TiCl2 (space group Fmm2, #42), Zr_Ti, sublattice concentration 1/12 / HSE06+D3(BJ) (remark: doubtful: it includes the strain energy of another functional's geometry) / substitution energy E_sub -0.54 eV